Compound & Space group & Theory & Formation energy [eV/atom] \\
\hline
IrRhSc$_{2}$ & Fm$\bar{3}$m & GGA-PBEsol & -1.0 \\
Sr$_{3}$H$_{3}$I$_{2}$Br & Cmme & r2SCAN+rVV10 & -1.5 \\
PbGe2Se3 & Ama2 & r2SCAN+rVV10 & -0.3 \\
OsAgO$_{3}$ & Fd$\bar{3}$m & GGA-PBEsol & -0.7 \\
PdLi$_{2}$As$_{2}$ & I4$_{1}$/amd & r²SCAN & -0.6 \\
CsLi4BrCl4 & Amm2 & r²SCAN & -2.0 \\
AlCoY$_{2}$O$_{6}$ & R$\bar{3}$ & r2SCAN+U & -3.1 \\
MgLi$_{4}$P$_{2}$ & R3m & HSE & -0.8 \\
MnCoO$_{2}$ & P3m1 & r2SCAN+U & -1.6 \\
LuHSe$_{2}$ & Cmc2$_{1}$ & r2SCAN+D3 & -1.3 \\
CoLiP & P4/nmm & GGA-PBE & -0.7 \\
Zn$_{2}$SrSi$_{2}$ & I4/mmm & r²SCAN & -0.4 \\
CdI & P-3m1 & optB86b-vdW & -0.4 \\
Ga$_{4}$Ni$_{3}$Na$_{8}$ & P4/nmm & r2SCAN+rVV10 & -0.1 \\
K$_{2}$Te$_{3}$ & Immm & r2SCAN+rVV10 & -0.9 \\
CdHgSiTe$_{4}$ & P$\bar{4}$2$_{1}$m & r²SCAN & -0.3 \\
Cu$_{2}$ScLiP$_{2}$ & P$\bar{3}$m1 & r²SCAN & -0.8 \\
Rb$_{2}$I$_{2}$ClF$_{3}$ & Pm & r2SCAN+rVV10 & -1.8 \\
Cs3GeI3Br2 & Amm2 & r²SCAN & -1.4 \\
Zn$_{4}$Th & I4/mmm & r²SCAN & -0.3 \\
InSn & Pmmm & r²SCAN & 0.1 \\
LiRa$_{2}$BO$_{3}$F$_{2}$ & P$\bar{4}$2$_{1}$m & r²SCAN & -3.2 \\
Cu$_{3}$K$_{2}$CsAs$_{2}$ & R$\bar{3}$m & r2SCAN+rVV10 & -0.4 \\
VK$_{3}$O$_{4}$ & P2$_{1}$3 & r²SCAN & -2.4 \\